Calculations on LaAuGe (space group P6$_{3}$mc) with DFT-r2SCAN yield a modulus of rigidity (G) of 43 GPa and an E of 110 GPa.
Calculations on FeAlGe$_{2}$ (space group Pmma) with DFT-r2SCAN yield an atomic volume of 18.5 A^3/atom.
With DFT-r2SCAN, we obtain for Al$_{4}$O$_{5}$ (space group P2$_{1}$/c) a total magnetic moment per atom of 0.00 μB/atom.
Calculations on Ni$_{8}$Pt (space group P$\bar{3}$m1) with DFT-r2SCAN yield a total magnetic moment per atom of 0.70 μB/atom.
With DFT-r2SCAN, we obtain for MgAl2SiN4 (space group Pmn21) a bulk modulus B of 199 GPa.
With DFT-r2SCAN, we obtain for Cu2NiIn (space group Fm-3m) an E$_{form}$ of 0.03 eV/atom.
With DFT-r2SCAN, we obtain for the (111) surface of Fe6AlSi (space group P4/mmm) an E$_{surf}$ of 2.35 J m-2.
With DFT-r2SCAN, we obtain for Cs$_{2}$Cm$_{2}$O$_{5}$ (space group P$\bar{1}$) a crystallographic density D$_{x}$ of 7.12 g/cc, a decomposition energy (negative if stable) of 31 meV per atom, a cohesive energy (E$_{coh}$) of 5.00 eV/atom and an electronic DOS g(E$_{F}$) of 0.49 per eV per atom.
Calculations on NaTlRhMo$_{2}$O$_{3}$(PO$_{4}$)$_{3}$ (space group P$\bar{1}$) with r2SCAN+U yield a bulk modulus B of 124 GPa.
With LAK, we obtain for NaAlSi5 (space group Cmc21) an E$_{form}$ of 0.04 eV/atom.
With DFT-r2SCAN, we obtain for Ca2MnV3O6 (space group C2/m) an atomic volume of 11.1 A^3/atom.
Calculations on Sc$_{2}$MoN$_{4}$ (space group Pmma) with DFT-r2SCAN yield an atomic volume of 12.6 A^3/atom.
Calculations on wurtzite beryllium sulfide (space group P6$_{3}$mc) with DFT-r2SCAN yield a crystallographic density D$_{x}$ of 2.36 g/cc, a decomposition energy (negative if stable) of 8 meV per atom and a cohesive energy (E$_{coh}$) of 4.59 eV/atom. Experiment gives BeS (F-43m) a cohesive energy of 824 kJ/mol (heats of formation). Experiment gives BeS (ZnS type, F-43m) a density of 2.36 g/cm³.
With DFT-r2SCAN, we obtain for V$_{2}$Fe$_{4}$Si$_{5}$ (space group Ibam) a bulk modulus B of 179 GPa.
With DFT-r2SCAN, we obtain for BaMnZn$_{2}$GeAs (space group Cmcm) an E$_{form}$ of -0.56 eV/atom.
Calculations on YPtTiTe$_{5}$ (space group P$\bar{3}$m1) with r2SCAN+rVV10 yield a crystallographic density D$_{x}$ of 7.08 g/cc, a decomposition energy (negative if stable) of 91 meV per atom, a cohesive energy (E$_{coh}$) of 4.37 eV/atom and an electronic DOS g(E$_{F}$) of 0.27 per eV per atom.
With DFT-PBEsol, we obtain for Co$_{4}$AgZn$_{5}$ (space group P4/mmm) (remark: the magnetic order is undecided) a maximum local moment m$_{max}$ of 0.72 μ_B, a net magnetization of 0.19 T, a magnitude of the spin polarisation of the Fermi-level density of states of 73 % and an energy by which FM order is favored over the best competing order of 3 meV per magnetic atom.
With r2SCAN+rVV10, we obtain for Sn$_{2}$NbSiS$_{6}$ (space group R$\bar{3}$m) an E$_{form}$ of -0.64 eV/atom.
With r2SCAN+U, without spin-orbit coupling, at 300 K, we obtain for Mg$_{3}$VO$_{4}$ (space group R$\bar{3}$m) a conduction-band density of states effective mass of 0.39 m₀ and a hole DOS mass of 11.15 m₀.
With r2SCAN+D4, we obtain for the (011) facet of TeO$_{2}$ (tellurium dioxide) (space group Pnma) (remark: perhaps lowered by a distortion) an E$_{surf}$ of 0.35 J m-2.
With r2SCAN+rVV10 with independent particles and HSE06's gap, where absorption reaches 1 per μm, we obtain for TiMoO4F2 (space group P21/m) (gap: HSE06, wavelength: 589, thickness: 500) (remark: by direct transitions alone, 0.28 eV above the indirect gap) a photon energy at α = 1 × 10⁴ cm⁻¹ of 4.16 eV.
Calculations on Tl$_{2}$MgTe$_{4}$ (space group R$\bar{3}$m) with optB86b-vdW yield an atomic volume of 35.4 A^3/atom.
With DFT-r2SCAN, we obtain for Zr$_{2}$TaTc$_{2}$C$_{3}$ (space group I4/mmm) a modulus of rigidity (G) of 176.1 GPa and an E of 434 GPa.
With r2SCAN+rVV10, we obtain for the (20$\bar{3}$) TaOI$_{2}$Cl surface (space group C2/m) an E$_{surf}$ of 0.15 J m-2.